According to hybrid DFT (HSE06), Mn on W's site in 2H-WSe2 in P63/mmc (with the pure elements as reservoirs) (remark: a hybrid suits this metal reservoir poorly; not checked against measurements) has a formation energy with Fermi level in mid gap of 1.77 eV, a most stable charge with Fermi level in mid gap of 0.00 e, a formation energy with Fermi level at valence band top (charge +1) of 1.42 eV, a formation energy with Fermi level at valence band top (charge 0) of 1.77 eV, a formation energy with Fermi level at valence band top (charge -1) of 2.64 eV and a formation energy with Fermi level at valence band top (charge -2) of 3.87 eV. At the rev-vdW-DF2 with HSE06 band edges level, a bismuth-on-aluminum substitution in aluminium arsenide (Δμ_i = 0 for all elements, relative to the elemental phases) (remark: not checked against measurements) shows a formation energy with Fermi level in mid gap of 2.59 eV and a most stable charge with Fermi level in mid gap of 0.00 e. According to r²SCAN with HSE06 band edges, a chlorine-on-nitrogen substitution in orthorhombic tritantalum pentanitride (8f site, CN = 3 (Ta), mean bond length 2.01 Å, with elemental-phase reservoirs) (remark: not converged with the cell's size; not checked against measurements) has a formation energy with Fermi level in mid gap of -0.37 eV and a most stable charge with Fermi level in mid gap of 2 e. According to hybrid DFT (HSE06), a hydrogen-on-oxygen substitution in zinc monoxide (Δμ_i = 0 for all elements, relative to the elemental phases) (remark: not checked against measurements) has a formation energy with Fermi level in mid gap of 2.71 eV, a most stable charge with Fermi level in mid gap of 1 e and a formation energy with Fermi level at valence band top (charge +1) of 1.44 eV. At the hybrid DFT (HSE06) level, hydrogen on a lattice site in cubic diamond (carbon) (Δμ_i = 0 for all elements, relative to the elemental phases) (remark: not checked against measurements) shows a formation energy with Fermi level in mid gap of 5.55 eV, a most stable charge with Fermi level in mid gap of -1 e, a formation energy with Fermi level at valence band top (charge +1) of 5.28 eV, a formation energy with Fermi level at valence band top (charge 0) of 5.83 eV, a formation energy with Fermi level at valence band top (charge -1) of 8.20 eV and a formation energy with Fermi level at valence band top (charge -2) of 12.66 eV. At the rev-vdW-DF2 with HSE06 band edges level, an interstitial cobalt atom in gallium monophosphide (Δμ_i = 0 for all elements, relative to the elemental phases) (remark: a lower state may be missing; not checked against measurements) shows a formation energy with Fermi level in mid gap of 2.30 eV and a most stable charge with Fermi level in mid gap of 0.00 e. According to r²SCAN with HSE06 band edges, an interstitial nitrogen atom in α-gallium sesquioxide in No. 167 (Δμ_i = 0 for all elements, relative to the elemental phases) (remark: a lower state may be missing; not checked against measurements) has a formation energy with Fermi level in mid gap of 5.80 eV and a most stable charge with Fermi level in mid gap of 1 e. At the r²SCAN+rVV10 with HSE06 band edges level, an interstitial chromium atom in indium monoantimonide (Δμ_i = 0 for all elements, relative to the elemental phases) (remark: an unsure finite-size correction; a lower state may be missing; not checked against measurements) shows a formation energy with Fermi level in mid gap of 1.11 eV and a most stable charge with Fermi level in mid gap of 1 e. According to rev-vdW-DF2 with HSE06 band edges, a copper-on-lead substitution in macedonite (lead(II) titanate) (Δμ_i = 0 for all elements, relative to the elemental phases) (remark: not checked against measurements) has a formation energy with Fermi level in mid gap of 2.07 eV and a most stable charge with Fermi level in mid gap of 0.00 e. According to r²SCAN with HSE06 band edges, an interstitial silicon atom in hexagonal lanthanum sesquioxide (Δμ_i = 0 for all elements, relative to the elemental phases) (remark: a lower state may be missing; an unsure finite-size correction; not checked against measurements) has a formation energy with Fermi level in mid gap of 0.21 eV and a most stable charge with Fermi level in mid gap of 4 e. At the hybrid DFT (HSE06) level, an arsenic-on-oxygen substitution in monoclinic zirconium(IV) oxide (Wyckoff 4e, first shell of 3 Zr + 1 O, mean neighbour distance 2.21 Å, atoms exchanged with the pure elements) (remark: not checked against measurements) shows a formation energy with Fermi level in mid gap of 7.28 eV, a most stable charge with Fermi level in mid gap of 3 e, a formation energy with Fermi level at valence band top (charge +3) of -0.62 eV, a formation energy with Fermi level at valence band top (charge +1) of 5.02 eV and a formation energy with Fermi level at valence band top (charge -1) of 12.15 eV. According to hybrid DFT (HSE06), a hydrogen-on-oxygen substitution in α-aluminum(III) oxide (Δμ_i = 0 for all elements, relative to the elemental phases) (remark: not checked against measurements) has a formation energy with Fermi level in mid gap of 5.44 eV, a most stable charge with Fermi level in mid gap of 1 e, a formation energy with Fermi level at valence band top (charge +1) of 1.38 eV and a formation energy with Fermi level at valence band top (charge -1) of 15.35 eV.